Calculated properties

We ran HSE12 on the (100) surface of Fe2Pd8Ag (C2/m) (6.6 Å film) and found that its mean density of states in a window of roughly ±0.2 eV centred on E_F is 0.237 states/eV per atom and its spin polarisation near the Fermi level is -29.90 %.

When a (101)-oriented tetragonal V4Ru4Ir5 surface (#87) (10.5 Å slab) is calculated with r²SCAN, the mean density of states in a window of roughly ±0.2 eV centred on E_F is 0.930 states/eV per atom.

When the (101) facet of tetragonal hafnium diantimonide (HfSb2) (#140) (9.0 Å slab) is calculated with HSE, the mean density of states in a window of roughly ±0.2 eV centred on E_F is 0.300 states/eV per atom.

We ran r²SCAN+D3(BJ)-ATM on the (100) surface of Sc2ZrO (Cmmm) (9.5 Å film) and found that its mean density of states in a window of roughly ±0.2 eV centred on E_F is 0.948 states/eV per atom.

We ran GGA-PBEsol on a (100)-oriented monoclinic Y3Ag8 surface (#12) (9.1 Å slab) and found that its mean density of states in a window of roughly ±0.2 eV centred on E_F is 0.598 states/eV per atom.

We ran GGA-PBEsol on the (100) surface of LaTiO3 (C2/m) (13.1 Å film) and found that its mean density of states in a window of roughly ±0.2 eV centred on E_F is 0.239 states/eV per atom.

We ran r²SCAN on tetragonal BaPtIn3 (#107) and found that its mean density of states in a window of roughly ±0.2 eV centred on E_F is 0.469 states/eV per atom.

When a (010)-oriented monoclinic MgPd3P surface (#11) (5.9 Å slab) is calculated with r²SCAN+rVV10, the mean density of states in a window of roughly ±0.2 eV centred on E_F is 0.414 states/eV per atom.

When the (100) surface of TiTa2Si2 (P4/mbm) (13.2 Å film) is calculated with r²SCAN, the mean density of states in a window of roughly ±0.2 eV centred on E_F is 0.556 states/eV per atom.

We ran r²SCAN on a (001)-oriented film of SrZn (film thickness ~12 Å) and found that its mean density of states in a window of roughly ±0.2 eV centred on E_F is 0.836 states/eV per atom.

When a (110)-oriented tetragonal Ba3Mg2 surface (#123) (6.0 Å slab) is calculated with HSE, the mean density of states in a window of roughly ±0.2 eV centred on E_F is 1.097 states/eV per atom.

When a (11-20)-oriented trigonal HfTi3Bi2P2 surface (#156) (3.7 Å slab) is calculated with GGA-PBEsol, the mean density of states in a window of roughly ±0.2 eV centred on E_F is 0.751 states/eV per atom.

We ran GGA-PBEsol on the (10-10) surface of MoCo5 (P-62m) (15.1 Å film) and found that its mean density of states in a window of roughly ±0.2 eV centred on E_F is 1.249 states/eV per atom, its spin polarisation near the Fermi level is -30.51 % and its largest atomic spin magnetic moment is 1.507 μ_B.

We ran optB88-vdW on tetragonal Hf2Ge (#140) and found that its mean density of states in a window of roughly ±0.2 eV centred on E_F is 0.415 states/eV per atom.

When a (101)-oriented tetragonal Nb3B2 surface (#127) (4.3 Å slab) is calculated with r²SCAN, the mean density of states in a window of roughly ±0.2 eV centred on E_F is 0.618 states/eV per atom.

When BaPtAuBiSb (P21/m) is calculated with GGA-PBEsol, the mean density of states in a window of roughly ±0.2 eV centred on E_F is 0.346 states/eV per atom, the arithmetic mean of the Voigt and Reuss shear moduli is 26.65 GPa, the Hill Young's modulus E_H is 71.86 GPa, the Voigt-Reuss-Hill Poisson ratio ν_VRH is 0.348, the longitudinal sound speed in the polycrystalline material is 3.207 km s⁻¹ and the transverse elastic wave velocity in the polycrystal is 1.547 km s⁻¹.

When tetragonal CrAu8 (#139) is calculated with GGA-PBEsol, the mean density of states in a window of roughly ±0.2 eV centred on E_F is 0.364 states/eV per atom, the spin polarisation near the Fermi level is -3.07 %, the arithmetic mean of the Voigt and Reuss shear moduli is 26.69 GPa, the Hill Young's modulus E_H is 76.05 GPa, the C11 is 205.4 GPa and the C12 is 140.6 GPa.

We ran r²SCAN on a (100)-oriented film of NbRh5 (approx. thickness 8 Å, Ta instead of the outermost Nb) and found that its mean density of states in a window of roughly ±0.2 eV centred on E_F is 1.256 states/eV per atom.

When the (001) surface of IrRh2 (I41/amd) (22.8 Å film) is calculated with WC, the mean density of states in a window of roughly ±0.2 eV centred on E_F is 1.318 states/eV per atom.

When a (100)-oriented tetragonal ZrCo2P2 surface (#139) (3.7 Å slab) is calculated with r²SCAN, the mean density of states in a window of roughly ±0.2 eV centred on E_F is 0.752 states/eV per atom, the spin polarisation near the Fermi level is -0.07 % and the largest atomic spin magnetic moment is 0.054 μ_B.

We ran GGA-PBEsol on a (110)-oriented film of TaNi2Al (film thickness ~13 Å) and found that its mean density of states in a window of roughly ±0.2 eV centred on E_F is 0.644 states/eV per atom.

We ran r²SCAN+SOC on a (010)-oriented monoclinic Ta5Mo3 surface (#12) (8.0 Å slab) and found that its mean density of states in a window of roughly ±0.2 eV centred on E_F is 0.913 states/eV per atom.

When tetragonal RuCo4Ni2 (#107) is calculated with BEEF-vdW, the mean density of states in a window of roughly ±0.2 eV centred on E_F is 1.243 states/eV per atom, the spin polarisation near the Fermi level is -52.36 % and the largest atomic spin magnetic moment is 1.699 μ_B.

We ran r²SCAN+rVV10 on the (110) surface of FePt4Ni4 (I4/mmm) (11.1 Å film) and found that its mean density of states in a window of roughly ±0.2 eV centred on E_F is 0.786 states/eV per atom, its spin polarisation near the Fermi level is -59.40 % and its largest atomic spin magnetic moment is 3.340 μ_B.

We ran HSE on a (101)-oriented tetragonal VIr surface (13.1 Å slab) and found that its mean density of states in a window of roughly ±0.2 eV centred on E_F is 0.571 states/eV per atom.

When tetragonal Ti4Nb4Ir (#139) is calculated with HSEsol, the mean density of states in a window of roughly ±0.2 eV centred on E_F is 1.060 states/eV per atom.

When tetragonal Sc5Al3 (#123) is calculated with r²SCAN, the mean density of states in a window of roughly ±0.2 eV centred on E_F is 0.821 states/eV per atom.

We ran HSE on the (001) surface of Mg4YPt2 (P42/mnm) (6.7 Å film) (remark: doubtful) and found that its mean density of states in a window of roughly ±0.2 eV centred on E_F is 0.449 states/eV per atom.

We ran r²SCAN on a (101)-oriented tetragonal Ba8Ca surface (#139) (11.2 Å slab) and found that its mean density of states in a window of roughly ±0.2 eV centred on E_F is 1.815 states/eV per atom.

When a (110)-oriented film of Zr2MnRh (film thickness ~11 Å) is calculated with GGA-PBEsol, the mean density of states in a window of roughly ±0.2 eV centred on E_F is 0.768 states/eV per atom, the spin polarisation near the Fermi level is -41.14 % and the largest atomic spin magnetic moment is 2.411 μ_B.

We ran optPBE-vdW on a (110)-oriented film of Ca5PdAu4 (approx. thickness 8 Å, Li instead of the outermost Au) and found that its mean density of states in a window of roughly ±0.2 eV centred on E_F is 0.821 states/eV per atom.

When a (101)-oriented film of CaLa2O2 (film thickness ~12 Å, plane indexed on the ordered lattice) is calculated with GGA-PBEsol, the mean density of states in a window of roughly ±0.2 eV centred on E_F is 0.992 states/eV per atom.